Computed values

When Al₃GaAs₂P₂ (Pm) (ε_[010] = -1.5%, uniaxial) is calculated with DFT-r2SCAN, the cell parameter a is 5.598 Å, the lattice parameter b is 3.882 Å, the lattice constant c is 7.885 Å, the ρ_calc is 3.513 g/cm3, the average nearest-neighbor distance ⟨dNN⟩ is 2.384 Å and the minimum first-shell distance around Al is 2.365 Å.
When Ba2HfOS3 (Immm) (-0.5% biaxial strain in the (001) plane) is calculated with vdW-DF-cx, the energy relative to the unstrained structure is 0.793 meV/atom and the half-trace of the in-plane stress tensor (compression negative) is -1.087 GPa.
We ran r²SCAN+rVV10 on CrF₆ (R-3) (+0.75% (11-20) biaxial strain) and found that its calculated minimum direct band gap is 1.940 eV.
We ran LAK on Ti2CoNiSi2 (R3m) and found that its density of states within about 0.2 eV of the Fermi energy is 0.580 states/eV per atom.
When Rh₃Mn₂In (P4/mmm) (ε_[001] = -1.6%, uniaxial) is calculated with MACE-MPA-0 (machine-learned potential), the energy relative to the unstrained structure is 1.433 meV/atom and the σ (uniaxial, tension positive) is -1.943 GPa.
When In₂TeSe (P-6m2) is calculated with vdW-DF2 (remark: without LO-TO splitting), the highest optical phonon frequency at Γ is 183 cm⁻¹.
We ran PBE+U on NiV₄Ba₅O₁₅ (Cmmm) and found that its net magnetization is 0.16 μB/atom.
We ran DFT-r2SCAN on GaIn₄P₄As (I-4m2) and found that its transverse elastic wave velocity in the polycrystal is 2.751 km/s and its elastic Debye temperature θD is 311.6 K.
When MnBa₂B₂O₆ (C2/m) (ferromagnetic (001) planes stacked antiferromagnetically) is calculated with DFT-PBEsol, the net magnetization is 0.00 μB/atom.
When Ag2MgSiO4 (I-4) (at 4 GPa) is calculated with DFT-PBEsol, the volume is 12.4 Å³ per atom.
When Cd₂Zn₄Mo (I4/mmm) is calculated with DFT-HSE06, the formation energy from the elements is 0.09 eV/atom.
When FeZr₂Hf₄As₂ (Amm2) (ε_[010] = -3%, uniaxial) is calculated with DFT-r2SCAN, the density of states within about 0.2 eV of the Fermi energy is 0.862 states/eV per atom, the energy relative to the unstrained structure is 9.291 meV/atom and the σ (uniaxial, tension positive) is -4.853 GPa.